Relaxed structures from a DFT study of an adatom of N on free-standing monolayer 1T-SnSe2

They can include metastable forms and reference structures, such as a clean host or a free molecule. Learned potentials proposed many of the starting structures, and made any amorphous part.

A slab (NSe72Sn36, charge +1, net moment 2 μB), relaxed in HSE06:
109
Lattice="22.9362 0 0 -11.4681 19.8634 0 0 0 19" pbc="T T F"
Se 5.759 1.143 7.639
Se 9.57 1.117 7.591
Se 13.389 1.104 7.602
Se 11.46 4.425 7.607
Se 15.292 4.413 7.61
Se -1.893 7.709 7.648
Se 13.366 7.728 7.61
Se 17.204 7.717 7.602
Se -3.813 11.028 7.601
Se 0.019 11.023 7.64
Se 15.283 11.018 7.599
Se -1.903 14.34 7.606
Se 1.933 14.337 7.644
Se -5.741 14.353 7.622
Se 0.013 17.65 7.601
Se -3.833 17.655 7.618
Se 17.211 1.097 7.667
Se 7.623 4.43 7.662
Se 19.121 4.409 7.663
Se 1.918 7.704 7.705
Se 5.719 7.719 7.702
Se 9.539 7.738 7.657
Se 3.834 11.031 7.686
Se 11.444 11.049 7.674
Se 7.645 11.055 7.71
Se 13.356 14.304 7.654
Se 5.758 14.352 7.718
Se 3.848 17.646 7.657
Se 21.029 1.099 7.795
Se 0.022 4.384 7.76
Se 3.787 4.378 7.771
Se 9.571 14.395 7.789
Se 7.684 17.649 7.774
Se -7.695 17.681 7.81
Se 1.859 1.01 8.009
Se 11.522 17.746 8.019
Sn 7.721 0.005 9.164
Sn 11.486 -0.001 9.156
Sn 15.267 0.001 9.201
Sn 9.569 3.325 9.179
Sn 13.373 3.317 9.167
Sn 17.177 3.325 9.211
Sn -3.836 6.641 9.195
Sn 7.649 6.633 9.24
Sn 11.464 6.623 9.188
Sn 15.282 6.623 9.168
Sn -5.725 9.916 9.158
Sn -1.906 9.929 9.186
Sn 1.913 9.933 9.24
Sn 9.548 9.922 9.248
Sn 13.373 9.914 9.188
Sn -3.803 13.225 9.163
Sn 0.01 13.236 9.188
Sn 3.822 13.24 9.246
Sn 15.324 13.174 9.175
Sn -5.688 16.526 9.217
Sn -1.887 16.544 9.161
Sn 1.916 16.549 9.192
Sn 19.039 0.011 9.308
Sn 4.011 0.087 9.255
Sn 5.758 3.354 9.278
Sn 20.978 3.369 9.302
Sn -0.007 6.631 9.266
Sn 3.82 6.631 9.29
Sn 5.73 9.934 9.264
Sn 7.636 13.239 9.305
Sn 11.442 13.199 9.295
Sn 13.398 16.346 9.268
Sn 5.722 16.554 9.28
Sn 1.894 3.331 9.412
Sn 9.531 16.558 9.429
Sn 22.748 0.11 9.557
Se 11.465 2.202 10.726
Se 13.376 5.519 10.734
Se -3.835 8.849 10.745
Se 15.295 8.831 10.731
Se -5.713 12.118 10.734
Se -1.912 12.14 10.743
Se -3.793 15.433 10.748
Se -0.004 15.449 10.744
Se -1.885 18.753 10.73
Se 1.885 18.762 10.748
Se 7.676 2.19 10.758
Se 15.257 2.217 10.753
Se 19.048 2.247 10.832
Se 5.752 5.531 10.841
Se 9.569 5.511 10.766
Se 17.178 5.542 10.751
Se -1.96 5.587 10.82
Se -0.014 8.849 10.794
Se 3.817 8.842 10.829
Se 7.648 8.823 10.818
Se 11.48 8.818 10.772
Se 1.896 12.145 10.789
Se 5.717 12.133 10.837
Se 13.411 12.119 10.771
Se -7.586 15.362 10.8
Se 3.795 15.45 10.804
Se -5.629 18.755 10.791
Se 5.65 18.771 10.829
Se 3.878 2.193 10.902
Se 1.91 5.561 10.888
Se 9.553 12.113 10.855
Se 7.606 15.429 10.905
Se 11.51 15.409 10.919
Se -0.108 2.362 10.978
Se 9.371 18.781 10.986
N -10.443 19.278 11.196
Se -8.995 18.437 11.409

A slab (NSe72Sn36, charge +1), relaxed in HSE06:
109
Lattice="22.9362 0 0 -11.4681 19.8634 0 0 0 19" pbc="T T F"
Se 7.747 4.485 7.615
Se 9.569 1.11 7.703
Se 13.4 1.096 7.738
Se 11.487 4.425 7.703
Se 15.278 4.42 7.725
Se 19.065 4.432 7.744
Se 13.368 7.747 7.718
Se 17.184 7.749 7.712
Se -3.807 11.031 7.724
Se 15.277 11.051 7.721
Se -5.721 14.33 7.723
Se -1.872 14.321 7.726
Se -3.778 17.629 7.692
Se 0.05 17.637 7.726
Se 5.666 1.097 7.815
Se 17.222 1.084 7.817
Se -0.007 4.399 7.848
Se -1.898 7.722 7.758
Se 5.698 7.679 7.833
Se 9.549 7.756 7.751
Se 0.034 11.003 7.779
Se 3.833 11.005 7.828
Se 7.632 11.039 7.83
Se 11.447 11.062 7.78
Se 1.953 14.322 7.786
Se 13.353 14.35 7.773
Se -7.613 17.605 7.752
Se 3.874 17.64 7.81
Se 1.923 7.664 7.853
Se 5.759 14.35 7.855
Se 9.555 14.406 7.888
Se 7.698 17.672 7.941
Se 1.838 1.026 8.022
Se 21.039 1.081 7.958
Se 3.737 4.251 7.995
Se 11.496 17.819 8.107
Sn 5.964 3.413 9.104
Sn 9.618 3.309 9.261
Sn 13.377 3.314 9.29
Sn 17.141 3.322 9.326
Sn 11.477 6.638 9.283
Sn 15.274 6.64 9.283
Sn 7.668 6.665 9.327
Sn 19.069 6.675 9.293
Sn -1.911 9.929 9.314
Sn 13.376 9.945 9.304
Sn -5.742 9.956 9.281
Sn -7.634 13.235 9.293
Sn -3.795 13.227 9.282
Sn 0.022 13.225 9.323
Sn -5.67 16.518 9.28
Sn -1.866 16.533 9.271
Sn 1.94 16.539 9.335
Sn -3.746 19.823 9.264
Sn 0.044 19.843 9.281
Sn 20.876 3.385 9.362
Sn -0.039 6.618 9.387
Sn 3.802 6.578 9.45
Sn 1.916 9.911 9.385
Sn 5.728 9.921 9.395
Sn 9.555 9.942 9.356
Sn 3.834 13.231 9.389
Sn 7.649 13.246 9.421
Sn 11.445 13.229 9.387
Sn 13.364 16.467 9.358
Sn 5.747 16.551 9.436
Sn -7.557 19.693 9.373
Sn 3.831 19.859 9.35
Sn 19.09 0.021 9.491
Sn 1.701 3.255 9.548
Sn 9.569 16.573 9.555
Sn -0.086 0.181 9.745
Se 7.613 2.222 10.801
Se 11.45 2.203 10.848
Se 9.559 5.498 10.834
Se 13.361 5.527 10.846
Se 15.284 8.842 10.847
Se -3.778 15.433 10.842
Se -1.845 18.759 10.837
Se 15.229 2.226 10.89
Se 5.774 5.409 10.887
Se -2.022 5.614 10.908
Se 17.16 5.553 10.857
Se -0.014 8.82 10.927
Se 7.65 8.8 10.934
Se 11.475 8.82 10.877
Se -3.859 8.872 10.863
Se -1.906 12.13 10.872
Se 1.907 12.126 10.929
Se 13.406 12.138 10.885
Se -5.732 12.159 10.853
Se 0.009 15.443 10.874
Se -7.581 15.459 10.893
Se -5.537 18.728 10.873
Se 1.917 18.76 10.888
Se 18.981 2.279 10.962
Se 1.892 5.475 11.021
Se 3.825 8.8 10.971
Se 5.73 12.119 10.965
Se 9.555 12.103 10.959
Se 3.811 15.441 10.951
Se 7.63 15.431 11.034
Se 11.501 15.374 11.006
Se 5.697 18.772 10.992
Se -0.346 2.491 11.122
Se 9.51 18.782 11.158
N 1.456 0.071 11.299
Se -9.057 18.328 11.308
Se 2.785 1.39 11.385

A slab (NSe72Sn36, charge +1), relaxed in HSE06:
109
Lattice="22.9362 0 0 -11.4681 19.8634 0 0 0 19" pbc="T T F"
Se 13.343 14.158 7.744
Se -7.66 17.52 7.665
Se 5.784 1.214 7.827
Se -5.747 14.312 7.836
Se -3.76 17.63 7.78
Se 9.566 1.119 7.882
Se 13.392 1.101 7.903
Se 11.445 4.405 7.938
Se 15.282 4.4 7.93
Se 13.352 7.694 7.928
Se 17.191 7.705 7.922
Se -3.832 11.015 7.898
Se 0.009 11.012 7.929
Se 11.423 10.981 7.935
Se 15.281 10.976 7.875
Se -1.89 14.316 7.858
Se 1.936 14.323 7.913
Se 0.042 17.641 7.86
Se 3.858 17.643 7.921
Se 17.224 1.093 7.957
Se 1.767 1.187 8.029
Se 0.004 4.425 8.036
Se 7.598 4.402 8.004
Se 19.108 4.405 7.959
Se -1.917 7.72 7.952
Se 1.916 7.711 8.007
Se 5.712 7.696 8.034
Se 9.517 7.691 7.986
Se 3.829 11.011 7.975
Se 7.634 11.012 7.989
Se 5.747 14.333 7.961
Se 9.547 14.349 7.972
Se 7.678 17.649 7.988
Se 21.055 1.079 8.062
Se 3.79 4.397 8.104
Se 11.512 17.744 8.089
Sn -7.59 19.776 8.881
Sn 13.335 16.271 9.186
Sn -5.654 16.532 9.341
Sn -3.8 13.219 9.429
Sn 15.304 13.179 9.39
Sn -1.874 16.527 9.395
Sn -3.739 19.813 9.404
Sn 0.035 19.838 9.443
Sn 9.55 3.3 9.509
Sn 13.368 3.298 9.488
Sn 17.18 3.306 9.515
Sn 11.453 6.599 9.52
Sn 15.274 6.606 9.491
Sn 19.088 6.635 9.509
Sn -1.918 9.932 9.49
Sn 1.903 9.933 9.535
Sn 9.531 9.891 9.546
Sn 13.364 9.896 9.475
Sn 17.192 9.915 9.47
Sn 0.009 13.228 9.462
Sn 3.822 13.231 9.513
Sn 7.628 13.225 9.54
Sn 11.407 13.165 9.491
Sn 1.929 16.537 9.458
Sn 5.736 16.541 9.521
Sn 3.827 19.85 9.486
Sn 5.723 3.323 9.613
Sn 20.976 3.359 9.571
Sn -0.027 6.649 9.563
Sn 3.799 6.639 9.624
Sn 7.628 6.606 9.587
Sn 5.721 9.923 9.567
Sn 9.537 16.544 9.585
Sn 7.626 19.859 9.575
Sn 1.857 3.361 9.692
Sn 22.864 0.083 9.775
Se -7.717 15.58 10.87
Se -5.569 18.677 10.88
Se 7.629 2.128 11.045
Se 11.453 2.17 11.037
Se 15.277 8.832 11.041
Se -1.922 12.143 11.027
Se -5.762 12.177 11.001
Se 13.397 12.156 10.995
Se -3.825 15.421 10.952
Se -0.008 15.441 11.004
Se 11.541 15.424 11.008
Se -1.859 18.724 10.977
Se 1.919 18.74 11.028
Se 15.262 2.191 11.057
Se 19.064 2.225 11.113
Se 9.556 5.485 11.103
Se 13.368 5.5 11.062
Se 17.172 5.525 11.066
Se -1.974 5.579 11.112
Se 7.635 8.815 11.137
Se 11.474 8.818 11.079
Se -3.855 8.863 11.056
Se -0.03 8.861 11.096
Se 3.807 8.854 11.145
Se 1.895 12.149 11.07
Se 5.723 12.139 11.107
Se 9.552 12.115 11.102
Se 3.812 15.443 11.063
Se 7.636 15.422 11.113
Se 5.704 18.745 11.088
Se -0.12 2.353 11.222
Se 5.718 5.5 11.184
Se 1.867 5.588 11.188
Se 9.48 18.728 11.183
Se 3.733 2.334 11.33
N -10.195 19.329 11.264
Se -8.548 19.626 11.335

A slab (NSe72Sn36, net moment 1 μB), relaxed in HSE06:
109
Lattice="22.9362 0 0 -11.4681 19.8634 0 0 0 19" pbc="T T F"
Se -3.811 11.017 7.649
Se -5.724 14.33 7.65
Se -1.892 14.335 7.638
Se 0.022 17.655 7.65
Se 5.72 1.114 7.733
Se 9.558 1.116 7.667
Se 13.387 1.109 7.679
Se 7.614 4.413 7.733
Se 11.457 4.422 7.689
Se 15.294 4.412 7.701
Se -1.896 7.704 7.707
Se 1.914 7.703 7.745
Se 5.721 7.714 7.743
Se 9.542 7.733 7.719
Se 13.368 7.73 7.689
Se 17.202 7.715 7.678
Se 0.018 11.018 7.675
Se 3.835 11.028 7.713
Se 15.281 11.027 7.666
Se 7.649 11.052 7.744
Se 11.454 11.062 7.733
Se 1.936 14.339 7.676
Se 13.363 14.349 7.731
Se 5.756 14.355 7.746
Se -7.616 17.637 7.727
Se -3.804 17.655 7.65
Se 3.849 17.653 7.708
Se 17.218 1.102 7.756
Se 0.013 4.388 7.824
Se 3.781 4.379 7.821
Se 19.123 4.401 7.756
Se 9.568 14.4 7.822
Se 7.675 17.657 7.824
Se 21.044 1.093 7.905
Se 1.843 1.027 8.026
Se 11.502 17.754 8.027
Sn -5.729 9.929 9.22
Sn -1.905 9.927 9.232
Sn -7.62 13.213 9.231
Sn -3.804 13.227 9.197
Sn 0.011 13.236 9.216
Sn -5.691 16.528 9.221
Sn -1.889 16.544 9.197
Sn 1.919 16.55 9.233
Sn -3.786 19.855 9.232
Sn 0.004 19.86 9.222
Sn 15.267 -0.001 9.271
Sn 5.727 3.316 9.344
Sn 9.552 3.315 9.256
Sn 13.369 3.316 9.251
Sn 17.184 3.321 9.306
Sn -3.833 6.642 9.27
Sn -0.003 6.624 9.32
Sn 3.819 6.62 9.33
Sn 7.641 6.623 9.294
Sn 11.461 6.625 9.26
Sn 15.281 6.627 9.25
Sn 1.916 9.929 9.269
Sn 5.734 9.932 9.293
Sn 9.553 9.935 9.294
Sn 13.374 9.932 9.255
Sn 3.828 13.24 9.27
Sn 7.645 13.246 9.331
Sn 11.461 13.245 9.344
Sn -9.501 16.478 9.315
Sn 5.731 16.554 9.321
Sn -7.556 19.852 9.318
Sn 19.052 0.001 9.396
Sn -1.943 3.364 9.397
Sn 1.893 3.31 9.47
Sn 9.55 16.57 9.47
Sn 22.786 0.089 9.645
Se 7.67 2.184 10.831
Se 11.461 2.199 10.8
Se 15.251 2.214 10.834
Se 9.563 5.513 10.832
Se 13.37 5.523 10.814
Se 17.176 5.549 10.833
Se 11.475 8.825 10.832
Se 15.295 8.839 10.799
Se -3.834 8.86 10.804
Se -0.008 8.854 10.835
Se -5.711 12.126 10.78
Se -1.906 12.141 10.776
Se 1.901 12.144 10.813
Se 13.413 12.128 10.83
Se -7.554 15.379 10.835
Se -3.788 15.429 10.767
Se 0 15.443 10.777
Se 3.797 15.443 10.836
Se -5.627 18.714 10.836
Se -1.889 18.745 10.78
Se 1.878 18.754 10.805
Se 3.867 2.187 10.95
Se 19.046 2.247 10.923
Se 5.749 5.528 10.887
Se -1.962 5.605 10.891
Se 1.915 5.569 10.933
Se 3.821 8.845 10.859
Se 7.646 8.828 10.856
Se 5.719 12.132 10.859
Se 9.556 12.121 10.887
Se 7.604 15.42 10.933
Se 11.511 15.424 10.949
Se 5.633 18.761 10.891
Se -0.097 2.406 11.061
Se 9.336 18.746 11.06
Se -9.062 18.48 11.251
N -10.575 19.341 11.362

A slab (NSe72Sn36, charge -1), relaxed in r2SCAN+rVV10:
109
Lattice="22.8928 0 0 -11.4464 19.8258 0 0 0 19" pbc="T T F"
Se 9.529 1.116 7.692
Se 13.349 1.11 7.685
Se 17.17 1.107 7.743
Se 11.421 4.42 7.711
Se 15.251 4.413 7.703
Se 19.074 4.405 7.745
Se -1.894 7.697 7.711
Se 13.33 7.726 7.711
Se 17.161 7.711 7.686
Se -3.795 10.996 7.664
Se 0.023 10.997 7.694
Se 3.831 11.006 7.739
Se 15.245 11.017 7.693
Se -5.699 14.294 7.667
Se -1.876 14.302 7.655
Se 1.935 14.309 7.693
Se -7.548 17.574 7.699
Se -3.781 17.616 7.667
Se 0.026 17.615 7.663
Se 3.834 17.618 7.708
Se 5.707 1.107 7.766
Se 0.019 4.393 7.818
Se 3.777 4.376 7.84
Se 7.592 4.401 7.768
Se 1.914 7.692 7.762
Se 5.707 7.702 7.773
Se 9.514 7.724 7.752
Se 7.63 11.032 7.772
Se 11.431 11.05 7.767
Se 5.742 14.322 7.759
Se 13.342 14.331 7.765
Se 9.546 14.367 7.836
Se 7.652 17.614 7.815
Se 20.999 1.095 7.892
Se 1.82 1.059 8.005
Se 11.44 17.723 8.003
Sn -3.795 13.203 9.233
Sn 0.011 13.212 9.248
Sn -1.885 16.512 9.232
Sn 0.002 19.819 9.25
Sn 15.236 0.001 9.28
Sn 9.521 3.304 9.298
Sn 13.335 3.313 9.272
Sn 17.146 3.319 9.31
Sn -3.829 6.632 9.283
Sn -0.01 6.603 9.341
Sn 7.618 6.606 9.34
Sn 11.433 6.617 9.299
Sn 15.245 6.622 9.273
Sn -5.716 9.916 9.251
Sn -1.902 9.906 9.259
Sn 1.911 9.906 9.304
Sn 5.723 9.914 9.337
Sn 9.535 9.926 9.34
Sn 13.346 9.929 9.298
Sn -7.593 13.203 9.279
Sn 3.824 13.218 9.303
Sn -9.471 16.478 9.332
Sn -5.678 16.497 9.256
Sn 1.917 16.521 9.258
Sn 5.724 16.533 9.337
Sn -7.557 19.79 9.333
Sn -3.782 19.802 9.279
Sn 19.017 0.008 9.394
Sn 5.695 3.291 9.397
Sn 20.948 3.355 9.396
Sn 3.803 6.597 9.367
Sn 7.635 13.234 9.364
Sn 11.444 13.248 9.394
Sn 1.876 3.286 9.488
Sn 9.539 16.557 9.483
Sn 22.754 0.082 9.649
Se 11.439 2.199 10.843
Se -3.826 8.833 10.84
Se 15.262 8.821 10.844
Se -5.696 12.081 10.831
Se -1.896 12.109 10.822
Se -3.767 15.393 10.813
Se 0.013 15.414 10.821
Se -1.861 18.719 10.83
Se 1.886 18.724 10.838
Se 7.655 2.176 10.89
Se 15.217 2.216 10.856
Se 18.987 2.255 10.939
Se 5.734 5.514 10.942
Se 9.544 5.504 10.887
Se 13.343 5.514 10.854
Se 17.136 5.54 10.857
Se -1.98 5.593 10.916
Se -0.014 8.832 10.875
Se 3.811 8.825 10.91
Se 7.628 8.813 10.915
Se 11.453 8.81 10.887
Se 1.899 12.122 10.859
Se 5.71 12.115 10.909
Se 9.539 12.103 10.94
Se 13.389 12.11 10.889
Se -7.483 15.316 10.888
Se 3.792 15.423 10.873
Se -5.555 18.649 10.888
Se 5.615 18.744 10.913
Se 3.827 2.203 11.003
Se 1.898 5.551 10.969
Se 7.589 15.407 10.966
Se 11.451 15.409 11
Se -0.125 2.403 11.076
Se 9.305 18.732 11.073
Se -9.055 18.446 11.183
N -10.543 19.311 11.345

A slab (NSe72Sn36, charge -1, net moment 2 μB), relaxed in r2SCAN+rVV10:
109
Lattice="22.8928 0 0 -11.4464 19.8258 0 0 0 19" pbc="T T F"
Se 5.721 1.115 7.715
Se 9.546 1.106 7.675
Se 13.359 1.109 7.695
Se 17.172 1.093 7.748
Se 7.596 4.416 7.739
Se 11.444 4.426 7.708
Se 15.246 4.415 7.71
Se 19.084 4.407 7.741
Se -1.895 7.685 7.711
Se 9.525 7.721 7.744
Se 13.336 7.705 7.709
Se 17.164 7.704 7.691
Se -3.811 11 7.666
Se 0.03 11.007 7.699
Se 3.821 11.016 7.74
Se 11.42 11.042 7.749
Se 15.26 11.008 7.678
Se -5.708 14.286 7.653
Se -1.881 14.305 7.661
Se 1.933 14.301 7.705
Se 13.339 14.309 7.722
Se -7.6 17.601 7.696
Se -3.778 17.625 7.651
Se 0.018 17.627 7.67
Se 3.846 17.625 7.723
Se 0.002 4.389 7.799
Se 3.789 4.384 7.805
Se 1.914 7.696 7.752
Se 5.714 7.695 7.759
Se 7.643 11.037 7.767
Se 5.742 14.324 7.765
Se 9.545 14.354 7.82
Se 7.646 17.628 7.81
Se 20.993 1.095 7.868
Se 1.839 1.021 7.979
Se 11.484 17.721 7.987
Sn -7.604 13.187 9.249
Sn -3.795 13.202 9.23
Sn -5.676 16.496 9.228
Sn -1.884 16.513 9.231
Sn -3.777 19.819 9.243
Sn 11.451 -0.002 9.254
Sn 15.238 0.001 9.295
Sn 5.716 3.307 9.348
Sn 9.534 3.31 9.285
Sn 13.342 3.312 9.283
Sn 17.148 3.318 9.316
Sn -3.828 6.63 9.286
Sn -0.003 6.609 9.328
Sn 3.812 6.606 9.347
Sn 7.626 6.61 9.328
Sn 11.438 6.614 9.301
Sn 15.25 6.617 9.282
Sn -5.719 9.91 9.252
Sn -1.901 9.908 9.265
Sn 1.914 9.91 9.307
Sn 5.724 9.914 9.334
Sn 9.536 9.917 9.335
Sn 13.347 9.915 9.29
Sn 0.013 13.211 9.262
Sn 3.822 13.216 9.315
Sn -9.482 16.447 9.295
Sn 1.917 16.52 9.275
Sn 5.723 16.526 9.344
Sn -7.542 19.811 9.293
Sn 19.017 0.006 9.389
Sn 20.95 3.355 9.381
Sn 7.632 13.224 9.363
Sn 11.441 13.222 9.361
Sn 1.89 3.301 9.451
Sn 9.535 16.542 9.464
Sn 22.747 0.089 9.61
Se 11.446 2.189 10.848
Se -3.835 8.832 10.846
Se 15.277 8.818 10.849
Se -5.704 12.106 10.822
Se -1.903 12.126 10.83
Se -3.776 15.397 10.809
Se -0.008 15.411 10.834
Se -1.891 18.715 10.821
Se 7.639 2.169 10.862
Se 15.219 2.204 10.873
Se 19.025 2.237 10.934
Se 5.731 5.507 10.92
Se 9.542 5.512 10.884
Se 13.347 5.513 10.864
Se 17.15 5.547 10.869
Se -1.958 5.582 10.908
Se 0.001 8.822 10.878
Se 3.804 8.814 10.907
Se 7.641 8.804 10.912
Se 11.445 8.804 10.888
Se 1.899 12.119 10.871
Se 5.714 12.122 10.916
Se 9.545 12.109 10.933
Se 13.39 12.125 10.87
Se -7.55 15.353 10.853
Se 3.806 15.414 10.89
Se -5.619 18.689 10.85
Se 1.879 18.734 10.854
Se 5.635 18.734 10.92
Se 3.857 2.165 10.953
Se 1.91 5.555 10.95
Se 7.594 15.397 10.966
Se 11.506 15.408 10.963
Se -0.103 2.386 11.056
Se 9.334 18.729 11.061
Se -9.045 18.449 11.24
N -10.561 19.31 11.349

A slab (NSe72Sn36, charge -1), relaxed in HSE06:
109
Lattice="22.9362 0 0 -11.4681 19.8634 0 0 0 19" pbc="T T F"
Se -1.881 14.329 7.642
Se 9.546 1.114 7.708
Se 13.379 1.113 7.704
Se 11.448 4.423 7.728
Se 15.286 4.417 7.732
Se -1.9 7.705 7.709
Se 1.916 7.7 7.746
Se 13.362 7.739 7.728
Se 17.193 7.721 7.702
Se -3.806 11.015 7.659
Se 0.022 11.014 7.67
Se 3.842 11.026 7.712
Se 15.275 11.041 7.708
Se -5.709 14.319 7.676
Se 1.942 14.339 7.673
Se -7.559 17.606 7.721
Se -3.787 17.648 7.675
Se 0.028 17.653 7.662
Se 3.846 17.657 7.716
Se 5.711 1.102 7.79
Se 17.212 1.108 7.779
Se 0.012 4.397 7.835
Se 3.784 4.377 7.846
Se 7.607 4.402 7.776
Se 19.114 4.403 7.776
Se 5.723 7.711 7.759
Se 9.54 7.736 7.752
Se 7.653 11.054 7.763
Se 11.46 11.076 7.779
Se 5.759 14.356 7.752
Se 13.368 14.367 7.794
Se 7.666 17.655 7.841
Se 21.046 1.091 7.945
Se 9.57 14.399 7.853
Se 1.818 1.06 8.036
Se 11.458 17.758 8.039
Sn -5.724 9.934 9.244
Sn -1.904 9.924 9.231
Sn -3.799 13.227 9.212
Sn 0.015 13.234 9.209
Sn -1.885 16.541 9.213
Sn 1.922 16.551 9.236
Sn 0.003 19.854 9.247
Sn 15.266 -0.001 9.288
Sn 9.539 3.309 9.298
Sn 13.361 3.318 9.283
Sn 17.18 3.324 9.333
Sn -3.834 6.644 9.283
Sn -0.008 6.616 9.324
Sn 3.812 6.609 9.341
Sn 7.634 6.618 9.321
Sn 11.456 6.629 9.296
Sn 15.276 6.634 9.282
Sn 1.918 9.924 9.261
Sn 5.736 9.931 9.301
Sn 9.554 9.944 9.324
Sn 13.373 9.948 9.3
Sn -7.602 13.229 9.285
Sn 3.833 13.242 9.265
Sn 7.651 13.258 9.348
Sn -9.488 16.514 9.348
Sn -5.687 16.526 9.258
Sn 5.735 16.563 9.332
Sn -7.577 19.824 9.346
Sn -3.789 19.833 9.283
Sn 19.054 0.005 9.423
Sn 5.704 3.298 9.397
Sn 20.992 3.361 9.419
Sn 11.465 13.275 9.402
Sn 1.879 3.293 9.494
Sn 9.556 16.591 9.501
Sn 22.803 0.077 9.695
Se 11.459 2.199 10.83
Se 13.366 5.526 10.845
Se 15.295 8.84 10.83
Se -3.826 8.855 10.814
Se -0.006 8.854 10.83
Se -5.691 12.1 10.809
Se -1.89 12.131 10.777
Se 1.906 12.141 10.804
Se -3.761 15.414 10.785
Se 0.017 15.435 10.779
Se 3.797 15.442 10.836
Se -1.857 18.743 10.81
Se 1.886 18.75 10.819
Se 7.67 2.181 10.875
Se 15.241 2.216 10.856
Se 19.022 2.262 10.949
Se 5.746 5.536 10.912
Se 9.559 5.517 10.865
Se -1.976 5.617 10.903
Se 1.906 5.574 10.941
Se 17.171 5.557 10.854
Se 3.818 8.846 10.859
Se 7.639 8.831 10.875
Se 11.47 8.827 10.866
Se 5.715 12.133 10.863
Se 9.548 12.119 10.917
Se 13.416 12.131 10.878
Se -7.484 15.336 10.882
Se 7.594 15.427 10.948
Se -5.555 18.678 10.881
Se 5.616 18.768 10.909
Se 3.842 2.218 10.994
Se 11.469 15.428 10.999
Se -0.123 2.426 11.084
Se 9.307 18.76 11.088
Se -9.073 18.482 11.17
N -10.552 19.336 11.358

A slab (NSe72Sn36, charge -2, net moment 1 μB), relaxed in r2SCAN+rVV10:
109
Lattice="22.8928 0 0 -11.4464 19.8258 0 0 0 19" pbc="T T F"
Se 1.985 1.219 7.743
Se 11.392 17.509 7.735
Se -7.573 17.598 7.706
Se 5.78 1.14 7.828
Se -5.7 14.271 7.815
Se 13.355 14.257 7.822
Se -3.757 17.637 7.816
Se 9.546 1.113 7.864
Se 13.363 1.103 7.883
Se 17.138 1.091 7.895
Se 20.947 1.132 7.906
Se 7.601 4.44 7.918
Se 11.423 4.443 7.89
Se 15.217 4.439 7.86
Se 19.074 4.452 7.893
Se 9.517 7.728 7.941
Se 13.316 7.722 7.89
Se 17.178 7.713 7.884
Se -3.794 10.997 7.885
Se 11.406 11.031 7.917
Se 15.262 11.01 7.864
Se -1.857 14.295 7.88
Se 0.031 17.622 7.884
Se -0.021 4.428 7.996
Se 3.794 4.454 7.969
Se -1.892 7.695 7.953
Se 1.919 7.7 8.023
Se 5.686 7.717 8
Se 0.035 11.013 7.96
Se 3.817 11.019 8.012
Se 7.612 11.049 7.999
Se 1.931 14.297 7.959
Se 5.743 14.323 8.02
Se 9.49 14.32 7.965
Se 3.844 17.626 7.952
Se 7.604 17.645 7.994
Sn -11.263 19.725 8.947
Sn -9.449 16.467 9.324
Sn -5.683 16.504 9.349
Sn -7.537 19.784 9.333
Sn 17.108 3.347 9.442
Sn -7.602 13.196 9.412
Sn -3.795 13.21 9.437
Sn -1.885 16.517 9.437
Sn -3.778 19.821 9.415
Sn 11.451 0.006 9.456
Sn 15.241 0.014 9.495
Sn 19.017 0.06 9.517
Sn 1.923 3.339 9.543
Sn 5.721 3.309 9.494
Sn 9.525 3.318 9.473
Sn 13.323 3.319 9.457
Sn 20.906 3.341 9.515
Sn 7.621 6.62 9.54
Sn 11.427 6.626 9.488
Sn 15.238 6.638 9.458
Sn 19.059 6.632 9.494
Sn -5.722 9.916 9.458
Sn -1.902 9.915 9.514
Sn 9.529 9.925 9.539
Sn 13.34 9.928 9.474
Sn 0.013 13.216 9.513
Sn 11.445 13.227 9.491
Sn 1.915 16.525 9.512
Sn 9.521 16.498 9.538
Sn -0.016 6.619 9.592
Sn 3.812 6.621 9.599
Sn 1.911 9.917 9.588
Sn 5.722 9.919 9.598
Sn 3.819 13.222 9.586
Sn 7.623 13.222 9.596
Sn 5.714 16.539 9.59
Se -9.431 18.661 10.795
N 22.402 0.296 10.894
Se -7.596 15.395 10.944
Se -5.679 18.714 10.949
Se 3.821 2.1 11.03
Se 7.615 2.166 11.035
Se 11.431 2.204 11.043
Se 15.212 2.223 11.039
Se 13.332 5.526 11.042
Se 17.133 5.55 11.039
Se 15.259 8.834 11.044
Se -5.723 12.126 11.018
Se 13.382 12.159 11.032
Se -3.808 15.423 10.992
Se 11.548 15.476 11.024
Se -1.91 18.727 11.018
Se 18.951 2.285 11.058
Se -1.966 5.537 11.125
Se 5.71 5.484 11.127
Se 9.548 5.514 11.08
Se -3.842 8.816 11.069
Se 7.652 8.805 11.148
Se 11.449 8.808 11.081
Se -1.911 12.139 11.068
Se 1.884 12.136 11.146
Se 9.557 12.146 11.124
Se -0.015 15.421 11.067
Se 3.805 15.436 11.149
Se 1.898 18.755 11.068
Se 5.678 18.768 11.125
Se 1.888 5.493 11.188
Se -0.015 8.824 11.151
Se 3.804 8.792 11.184
Se 5.74 12.143 11.182
Se 7.636 15.449 11.185
Se -0.338 2.134 11.292
Se 9.443 19.066 11.294
